First-principles data

1. cubic Mg-Pt-In compound MgPtIn (F-43m, cubic): SOGGA elastic Debye temperature θ<sub>D</sub> 202.2 K
2. orthorhombic ordered SnPbS<sub>1.5</sub>Se<sub>0.5</sub> (Pmmm, orthorhombic): PET-OMat-S (machine-learned potential) elastic Debye temperature θ<sub>D</sub> 217.6 K
3. MgCd2F6 (P-31m): GGA-PBEsol elastic Debye temperature θ<sub>D</sub> 348.9 K
4. tetragonal W-Ir-Cu compound WIr<sub>2</sub>Cu (I4/mmm, tetragonal): GGA-PBEsol elastic Debye temperature θ<sub>D</sub> 371.0 K
5. Hg3GeO4 (P1): r2SCAN+D3(BJ) elastic Debye temperature θ<sub>D</sub> 176.9 K
6. Ag2AlIn (R3m): GGA-PBEsol elastic Debye temperature θ<sub>D</sub> 210.0 K
7. Na3CdH5 (I4/mcm): GGA-PBEsol elastic Debye temperature θ<sub>D</sub> 330.8 K
8. theta-TaN (P-6m2, hexagonal): GGA-PBEsol elastic Debye temperature θ<sub>D</sub> 616.3 K
9. tetragonal ordered CdS<sub>0.4</sub>Te<sub>0.6</sub> (I-4m2, tetragonal): GGA-PBEsol elastic Debye temperature θ<sub>D</sub> 176.2 K
10. orthorhombic Mg-Ti-Au compound MgTiAu<sub>4</sub> (Cmmm, orthorhombic): HSE elastic Debye temperature θ<sub>D</sub> 250.1 K
11. Zr2PtAl3 (Cmmm): GGA-PBEsol elastic Debye temperature θ<sub>D</sub> 388.9 K
12. monoclinic Cu-Al compound CuAl<sub>5</sub> (P2/m, monoclinic): GGA-PBEsol elastic Debye temperature θ<sub>D</sub> 394.9 K